According to r2SCAN, orthorhombic AgLuFr2I3Br3 (Fmm2, no. 42) (remark: doubtful: the cell and its end members may not have kept one structure) has an enthalpy of mixing ΔH_mix from the Fm-3m end members Fr2LuAgBr6 and Fr2LuAgI6 of 7.577 meV atom⁻¹. According to OFR2, tetragonal AgLuFr2I2Br4 (I4/mmm, no. 139) (remark: doubtful: the cell and its end members may not have kept one structure) has an enthalpy of mixing ΔH_mix from the Fm-3m end members Fr2LuAgBr6 and Fr2LuAgI6 of 6.832 meV atom⁻¹.